formula, system, theory, ¹⁴N A-tensor eigenvalue of smallest magnitude [MHz], ¹⁴N HFC principal value A_ii (second largest in magnitude) [MHz], principal ¹⁴N hyperfine coupling constant of largest magnitude [MHz], core contribution to A_iso(¹⁴N) [MHz]
wurtzite gallium nitride, "gold replacing gallium (AuGa), charge +1, spin 3/2, about C3v symmetry, nucleus: N with 3 Ga at 1.95 to 1.96 Å and 1 Au at 2.12 Å, 2.12 Å from the atom with the most spin, mean of 4 alike", HSE06, 2.23, 2.55, 20.6, -7.92